triclinic BiMg3O5 (space group P-1) was studied in r2SCAN+rVV10, where its energy of formation equals -2.4 eV/atom.